{"formula": "a single Al adatom at an A step (with a square microfacet), with Cu in every second site of its edge, of Al(111)", "xc": "transition-state theory on RPBE with r2SCAN+rVV10's prefactor", "remark": "the same calculation in r2SCAN+rVV10 missed its lab check on barriers; the added element's arrangement is assumed; only a scale, as the barrier is under 3 kT", "rate per path of hopping on the terrace (25 °C) [s⁻¹]": 3.6e+11, "rate per path of hopping on the terrace (100 °C) [s⁻¹]": 5.6e+11, "rate per path of hopping on the terrace (250 °C) [s⁻¹]": 9.3e+11, "rate per path of hopping on the terrace (400 °C) [s⁻¹]": 1.2e+12}
{"formula": "a single Mn adatom at an A step (with a square microfacet) of Pt(111)", "xc": "transition-state theory on r2SCAN+rVV10 with PBEsol's prefactor", "remark": "this method missed its lab check on barriers; the slab's magnetism may be an artefact; only a scale, as the barrier is under 3 kT", "rate per path of hopping on the terrace (400 °C) [s⁻¹]": 1.5e+11}
{"formula": "single In atom adsorbed at an A-type, square-microfaceted step of Ru(0001)", "xc": "transition-state theory on PBEsol", "remark": "the same calculation in r2SCAN+rVV10 missed its lab check on barriers; only a scale, as the barrier is under 3 kT", "rate per path of hopping on the terrace (100 °C) [s⁻¹]": 7.4e+10, "rate per path of hopping on the terrace (250 °C) [s⁻¹]": 1.7e+11, "rate per path of hopping on the terrace (400 °C) [s⁻¹]": 2.6e+11}
{"formula": "isolated Mg adatom at the B-type step (triangular microfacet) on Zn(0001)", "xc": "transition-state theory on r2SCAN+rVV10", "remark": "this method missed its lab check on barriers; only a scale, as the barrier is under 3 kT", "rate per path of hopping on the terrace (25 °C) [s⁻¹]": 9.1e+11, "rate per path of hopping on the terrace (100 °C) [s⁻¹]": 1e+12, "rate per path of hopping on the terrace (250 °C) [s⁻¹]": 1.2e+12, "rate per path of hopping on the terrace (400 °C) [s⁻¹]": 1.3e+12}
{"formula": "single In atom adsorbed at an A-type, square-microfaceted step of Hf(0001)", "xc": "transition-state theory on r2SCAN+rVV10 with PBEsol's prefactor", "remark": "this method missed its lab check on barriers; the slab's magnetism may be an artefact", "rate per path of hopping on the terrace (25 °C) [s⁻¹]": 7.2e+08, "rate per path of hopping on the terrace (100 °C) [s⁻¹]": 3.6e+09, "rate per path of hopping on the terrace (250 °C) [s⁻¹]": 2.2e+10, "rate per path of hopping on the terrace (400 °C) [s⁻¹]": 6.1e+10}
{"formula": "a single Sb adatom at a close-packed step of Rh(100)", "xc": "transition-state theory on RPBE with PBEsol's prefactor", "remark": "the same calculation in r2SCAN+rVV10 missed its lab check on barriers", "rate per path of hopping on the terrace (25 °C) [s⁻¹]": 0.00037, "rate per path of hopping on the terrace (100 °C) [s⁻¹]": 0.57, "rate per path of hopping on the terrace (250 °C) [s⁻¹]": 2400, "rate per path of hopping on the terrace (400 °C) [s⁻¹]": 250000}
{"formula": "stepped V(110) with a close-packed step and a single V adatom", "xc": "transition-state theory on RPBE with PBEsol's prefactor", "remark": "the same calculation in r2SCAN+rVV10 missed its lab check on barriers; functionals disagree on its spin; only a scale, as the barrier is under 3 kT", "rate per path of hopping on the terrace (250 °C) [s⁻¹]": 1.7e+11, "rate per path of hopping on the terrace (400 °C) [s⁻¹]": 3.1e+11}
{"formula": "a single Hf adatom at a close-packed step of Nb(110)", "xc": "transition-state theory on RPBE with PBEsol's prefactor", "remark": "the same calculation in r2SCAN+rVV10 missed its lab check on barriers; the slab's magnetism may be an artefact", "rate per path of hopping on the terrace (25 °C) [s⁻¹]": 3e+08, "rate per path of hopping on the terrace (100 °C) [s⁻¹]": 1.5e+09, "rate per path of hopping on the terrace (250 °C) [s⁻¹]": 9.8e+09, "rate per path of hopping on the terrace (400 °C) [s⁻¹]": 2.7e+10}
{"formula": "a single W adatom at an A step (with a square microfacet) of Ir(111)", "xc": "transition-state theory on PBEsol with r2SCAN+rVV10's prefactor", "remark": "the same calculation in r2SCAN+rVV10 missed its lab check on barriers", "rate per path of hopping on the terrace (25 °C) [s⁻¹]": 15, "rate per path of hopping on the terrace (100 °C) [s⁻¹]": 2800, "rate per path of hopping on the terrace (250 °C) [s⁻¹]": 1.1e+06, "rate per path of hopping on the terrace (400 °C) [s⁻¹]": 3e+07}
{"formula": "a single Zr adatom at an A step (with a square microfacet) of Pd(111)", "xc": "transition-state theory on r2SCAN+rVV10 with PBEsol's prefactor", "remark": "this method missed its lab check on barriers; the adatom is metastable, as it's lower once it enters or rearranges the surface; the program warned about an electronic state; the slab's magnetism may be an artefact; only a scale, as the barrier is under 3 kT", "rate per path of hopping on the terrace (25 °C) [s⁻¹]": 2.2e+11, "rate per path of hopping on the terrace (100 °C) [s⁻¹]": 3.7e+11, "rate per path of hopping on the terrace (250 °C) [s⁻¹]": 6.7e+11, "rate per path of hopping on the terrace (400 °C) [s⁻¹]": 9.4e+11}
{"formula": "isolated Bi adatom at the B-type step (triangular microfacet) on Au(111)", "xc": "transition-state theory on RPBE with r2SCAN+rVV10's prefactor", "remark": "the same calculation in r2SCAN+rVV10 missed its lab check on barriers; only a scale, as the barrier is under 3 kT", "rate per path of hopping on the terrace (100 °C) [s⁻¹]": 1.2e+11, "rate per path of hopping on the terrace (250 °C) [s⁻¹]": 2.6e+11, "rate per path of hopping on the terrace (400 °C) [s⁻¹]": 3.9e+11}
{"formula": "single Bi atom adsorbed at an A-type, square-microfaceted step of Re(0001)", "xc": "transition-state theory on r2SCAN+rVV10", "remark": "this method missed its lab check on barriers; only a scale, as the barrier is under 3 kT", "rate per path of hopping on the terrace (25 °C) [s⁻¹]": 1.2e+11, "rate per path of hopping on the terrace (100 °C) [s⁻¹]": 1.7e+11, "rate per path of hopping on the terrace (250 °C) [s⁻¹]": 2.6e+11, "rate per path of hopping on the terrace (400 °C) [s⁻¹]": 3.3e+11}
{"formula": "single Ir atom adsorbed at an A-type, square-microfaceted step of Ag(111)", "xc": "transition-state theory on RPBE with r2SCAN+rVV10's prefactor", "remark": "the same calculation in r2SCAN+rVV10 missed its lab check on barriers; the adatom is metastable, as it's lower once it enters or rearranges the surface", "rate per path of hopping on the terrace (25 °C) [s⁻¹]": 8.1e+09, "rate per path of hopping on the terrace (100 °C) [s⁻¹]": 2.3e+10}
{"formula": "single Ag atom adsorbed at an A-type, square-microfaceted step of Ti(0001)", "xc": "transition-state theory on r2SCAN+rVV10 with PBEsol's prefactor", "remark": "this method missed its lab check on barriers; only a scale, as the barrier is under 3 kT", "rate per path of hopping on the terrace (25 °C) [s⁻¹]": 4.7e+11, "rate per path of hopping on the terrace (100 °C) [s⁻¹]": 6e+11, "rate per path of hopping on the terrace (250 °C) [s⁻¹]": 7.8e+11, "rate per path of hopping on the terrace (400 °C) [s⁻¹]": 9.1e+11}
{"formula": "single Mo atom adsorbed at an A-type, square-microfaceted step of Os(0001)", "xc": "transition-state theory on RPBE with r2SCAN+rVV10's prefactor", "remark": "the same calculation in r2SCAN+rVV10 missed its lab check on barriers", "rate per path of hopping on the terrace (25 °C) [s⁻¹]": 43, "rate per path of hopping on the terrace (100 °C) [s⁻¹]": 6600, "rate per path of hopping on the terrace (250 °C) [s⁻¹]": 2e+06, "rate per path of hopping on the terrace (400 °C) [s⁻¹]": 4.9e+07}